Calculated properties

Crystal	Space group	Method	Remark	Electron–hole binding energy of the lowest direct excitonic state [eV]	Optical gap (lowest bright exciton) [eV]	BSE refractive index at 589 nm
MgCa₃O₄	Pmmm, #47	HSE06+BSE	-	0.644	5.064	1.919
lutetium tantalate (LuTaO₄)	I4₁/a, #88	HSE06+BSE	doubtful	0.827	5.608	2.173